DFT results

interstitial Ge atom in organosilicate glass (SiCOH) with CH3:Si = 1:1, charge +1 e, most stable site in each amorphous cell, cell-averaged / DFT (r2SCAN) (remark: the glass is a bond-switching model) / Bader charge of Ge: 0.76 e / spin moment of the whole cell (N↑ − N↓): 1 μB
IrO2 in P42/mnm, Ge diffusion by exchange with a vacancy, Ir-site substitutional–vacancy pair, vacancy also on the Ir site / DFT (r2SCAN) / QTAIM (Bader) net atomic charge of Ge at the saddle point: 2.55 e / transition-state germanium magnetic moment: 0 μB / saddle-point relaxation volume: 0.3 Å3 / minimum Ge-O distance at the transition state: 1.84 angstrom
bare Ge(100) in the p(2×2) buckled-dimer reconstruction, surface Ge atom (bonded to 3 Ge, and to Cl of the adsorbate; 0.6 Å below the adsorbate-free surface's top heavy atom; one of 2 alike) beside the adsorbed product of the step ZrCl4 → ZrCl3* + Cl*, coverage = 0.78/nm2 / r2SCAN on r2SCAN+rVV10 geometries (remark: the product may have lower forms) / Bader charge on Ge in the ground state: 0.29 e / QTAIM charge of Ge in the presence of the core hole, including the hole's charge: 0.05 e
single interstitial Ge atom in a-Si4O5N2, net charge 0, mean of the cells / DFT (r2SCAN) (remark: a learned potential made the glass) / Bader atomic charge of Ge at the TS of the hop: 0.40 e / N↑ − N↓ at the saddle point of migration: 0.0 μB / nearest-neighbour distance of Ge at the migration saddle point: 2.13 angstrom / deformation energy of the glass at the diffusion transition state: 2.08 eV
Ge on Cu's site in amorphous Cu50Zr50, mean over sites / DFT (r2SCAN) (remark: a learned potential made the glass) / Bader charge of Ge: -1.60 e / volume enclosed by the zero-flux surfaces around Ge: 22.4 Å3 / atomic magnetic moment of Ge: 0 μB / first-neighbour distance of the Ge atom: 2.49 angstrom
single interstitial Ge atom in a-TiO2, net charge +4, mean of the cells / DFT (r2SCAN) (remark: a learned potential made the glass) / Bader atomic charge of Ge at the TS of the hop: 2.46 e / N↑ − N↓ at the saddle point of migration: 0.0 μB / nearest-neighbour distance of Ge at the migration saddle point: 1.71 angstrom / deformation energy of the glass at the diffusion transition state: 8.94 eV
bare Si0.5Ge0.5(100) in the p(2×2) buckled-dimer reconstruction, surface Ge atom (bonded to 3 Si, and to Si of the adsorbate; 0.5 Å below the adsorbate-free surface's top heavy atom) beside reacted SiCl4 (split into Cl3Si (on Ge) and Cl (on Si)), coverage = 0.82/nm2 / r2SCAN on r2SCAN+rVV10 geometries (remark: one random arrangement of the alloy; other products may be lower) / Bader charge on Ge in the ground state: -0.31 e / QTAIM charge of Ge in the presence of the core hole, including the hole's charge: -1.11 e
single interstitial Ge atom in a-WSi2, initially placed in the largest voids and relaxed, averaged over sites / DFT (r2SCAN) (remark: a learned potential made the glass) / q_Bader(Ge) at the lowest-barrier saddle point: -0.21 e / Bader volume of Ge at the saddle point of the lowest-barrier hop: 16.2 Å3 / local magnetic moment of Ge at the transition state of the lowest-barrier jump: 0 μB / nearest-neighbour distance of Ge at the saddle point of the lowest-barrier hop: 2.44 angstrom